Computed values

With r²SCAN+rVV10, we obtain for a freestanding Hf0.5Zr0.5O2 membrane with (010) faces and 6 cation layers, derived from the antipolar orthorhombic Pbca polymorph (uncapped, strained +3% along both in-plane axes, Hf and Zr each occupying every other cation plane, face indexed on a 10.0 × 5.2 × 5.1 Å lattice) (remark: not checked against measurements; it may have no barrier to the lower form; only metastable) a mean cation Bader charge in cation layer 1 (counted from the face with the higher vacuum level) of 2.58 e, a mean cation Bader charge in cation layer 2 (counted from the face with the higher vacuum level) of 2.67 e, a mean cation Bader charge in cation layer 3 (counted from the face with the higher vacuum level) of 2.68 e, a mean cation Bader charge in cation layer 4 (counted from the face with the higher vacuum level) of 2.68 e, a mean cation Bader charge in cation layer 5 (counted from the face with the higher vacuum level) of 2.65 e and a mean cation Bader charge in cation layer 6 (counted from the face with the higher vacuum level) of 2.59 e. Calculations on a free-standing (112) film of 8 cation layers cut from tetragonal (P42/nmc) HfO2 (indexed on a 3.6 × 3.6 × 5.2 Å cell, with 1 HCl taken up on each face per 36 Å² cell) with r²SCAN+rVV10 (remark: not checked against measurements; it may have no barrier to the lower form; only metastable) yield a mean cation Bader charge in cation layer 1 (counted from the surface, mean of both faces) of 2.61 e, a mean cation Bader charge in cation layer 2 (counted from the surface, mean of both faces) of 2.64 e, a mean cation Bader charge in cation layer 3 (counted from the surface, mean of both faces) of 2.68 e and a mean cation Bader charge in cation layer 4 (counted from the surface, mean of both faces) of 2.67 e. With r²SCAN+rVV10, we obtain for a free-standing (011) film of 8 cation layers cut from antipolar orthorhombic (Pbca) ZrO2 (indexed on a 10.1 × 5.3 × 5.1 Å cell, bare) (remark: not checked against measurements) a mean cation Bader charge in cation layer 1 (counted from the surface, mean of both faces) of 2.58 e, a mean cation Bader charge in cation layer 2 (counted from the surface, mean of both faces) of 2.66 e, a mean cation Bader charge in cation layer 3 (counted from the surface, mean of both faces) of 2.68 e and a mean cation Bader charge in cation layer 4 (counted from the surface, mean of both faces) of 2.68 e. With r²SCAN+rVV10, we obtain for a free-standing fluorite (Fm-3m) CeO2(110) slab with 8 cation layers (2 added O (peroxo) per side per 42 Å² cell) (remark: not checked against measurements) a mean cation Bader charge in cation layer 1 (counted from the surface, mean of both faces) of 2.34 e, a mean cation Bader charge in cation layer 2 (counted from the surface, mean of both faces) of 2.38 e, a mean cation Bader charge in cation layer 3 (counted from the surface, mean of both faces) of 2.39 e and a mean cation Bader charge in cation layer 4 (counted from the surface, mean of both faces) of 2.38 e. Calculations on a free-standing (110)-cut membrane of rutile-structured SnO2 (P42/mnm) comprising 4 cationic layers ((2×1) surface cell of 43 Å², 2 HCl adsorbed per side) with r²SCAN+rVV10 (remark: not checked against measurements) yield a mean cation Bader charge in cation layer 1 (counted from the surface, mean of both faces) of 2.55 e and a mean cation Bader charge in cation layer 2 (counted from the surface, mean of both faces) of 2.60 e. With r²SCAN+rVV10, we obtain for the 8-cation-layer α-Al2O3(0001) slab (corundum, R-3c) in vacuum (orientation given for a 4.8 × 4.8 × 13.0 Å bulk cell, top and bottom each with 1 × (O exchanged for 2 F) per 20 Å²) (remark: not checked against measurements) a mean cation Bader charge in cation layer 1 (counted from the surface, mean of both faces) of 2.51 e, a mean cation Bader charge in cation layer 2 (counted from the surface, mean of both faces) of 2.52 e, a mean cation Bader charge in cation layer 3 (counted from the surface, mean of both faces) of 2.52 e and a mean cation Bader charge in cation layer 4 (counted from the surface, mean of both faces) of 2.52 e.